With MACE-MPA-0 (machine-learned potential), we obtain for Fe7Co (No. 187) a G_VRH of 29.40 GPa, a VRH Young's modulus of 68.38 GPa, an elastic constant C11 of 101.1 GPa, an elastic constant C12 of 71.39 GPa, an elastic constant C13 of -36.59 GPa and an elastic constant C33 of 120.0 GPa. With r2SCAN+rVV10, we obtain for Be3CdO4 (No. 121) (lattice parameters set to Be3ZnO4 values) a G_VRH of 82.49 GPa, a VRH Young's modulus of 224.6 GPa, an elastic constant C11 of 374.3 GPa, an elastic constant C12 of 243.8 GPa and an elastic constant C13 of 226.5 GPa.